Calculated properties

* VRu3 [Pm-3m], (111) slab, 13.0 Å film: hybrid DFT (HSE06) work function φ 4.7 eV
* Fe5Co3PdNi [P4mm], (110) slab, 3.8 Å film: vdW-DF work function φ 4.5 eV
* VMo2C2 [R-3m], (11-20) slab, 7.4 Å film: DFT (PBEsol) work function φ 4.2 eV
* FeAl [Imma], (001) slab, 12.3 Å film: DFT (PBEsol) work function φ 4.5 eV
* CaRhNiSi2 [I-4m2], (100) slab, 4.0 Å film: DFT (PBEsol) work function φ 4.1 eV
* C14 Laves phase ScTc2 [P63/mmc], (10-10) surface, 4.5 Å film: GAM work function φ 3.6 eV
* ordered LaSe0.5S0.5Te2, neutral V_{La} (next to 4 S, 1 Se and 4 Te) in a sheet, 32-atom cell: DFT (r2SCAN) (remark: doubtful) work function φ 5.3 eV
* W2PtPd3 [Pmm2], (110) surface, 6.8 Å film: r2SCAN+SOC work function φ 5.1 eV